## RbRhOF4 (C2/m, monoclinic)
r²SCAN+rVV10 results
volume: 14.2 Å³/atom